At the r2SCAN meta-GGA level, the (101) surface of Cr2FeP3 (Pnma) shows a work function φ of 4.65 eV.
At the r²SCAN+rVV10 level, tetragonal magnesium indium telluride (I-4, No. 82) shows a calculated energy band gap of 1.70 eV.
At the HSE06 hybrid DFT level, cubic thallium hexafluorosilicate (Fm-3m, No. 225) shows a calculated E<sub>g</sub>^dir of 6.05 eV.
At the r2SCAN meta-GGA level, monoclinic In<sub>2</sub>MgSiN<sub>4</sub> (Pc, No. 7) shows a formation enthalpy of -0.71 eV/atom.